r2SCAN meta-GGA run on ZrOSe (space group P2₁3) finished: Zr-projected ⟨ωph⟩ = 193 cm-1, O-projected ⟨ωph⟩ = 409 cm-1, Se-projected ⟨ωph⟩ = 168 cm-1